Simulation summary

CuNiO6Pt2 [Cmmm] by HSE06 => theoretical bandgap 2.22 eV
Ca2GaAlO5 [Cmc21] by HSE06 => theoretical bandgap 5.23 eV
CoO6PtSb [P-31c] by HSE06 => theoretical bandgap 1.02 eV
NiRh2Pt [I4/mmm] by HSE06 => theoretical bandgap 0.00 eV
HgLa2O8Os [C2/m] by HSE06 => theoretical bandgap 1.92 eV
Cr2MoSi6 [C222] by r2SCAN => theoretical bandgap 0.43 eV
AcAg2BSe4 [I222] by HSE06 => theoretical bandgap 0.88 eV
La2Cu3Ga5 [Ibam] by r2SCAN => theoretical bandgap 0.00 eV
Ce2NI3 [C2/m] by HSE06 => theoretical bandgap 1.57 eV
CoPt9V2 [P4/mmm] by r2SCAN => theoretical bandgap 0.00 eV
AgCrO4 [P21/c] by r2SCAN => theoretical bandgap 1.01 eV
Cu4GeNi15 [P4/mmm] by HSE06 => theoretical bandgap 0.00 eV
ZrS2 (zirconium disulfide) [R-3m] by HSE06 => theoretical bandgap 1.63 eV; vs experiment: ZrS2 (P-3m1): band gap = 1.68 eV (n-type)
Br3ITa [Immm] by HSE06 => theoretical bandgap 1.86 eV
In2Te3 (indium(III) telluride) [I41md] by HSE06 => theoretical bandgap 1.91 eV; vs experiment: In2Te3 (ZnS type, F-43m): band gap = 1.02 eV (298 K)
B2EuO6Sc [R-3] by HSE06 => theoretical bandgap 2.96 eV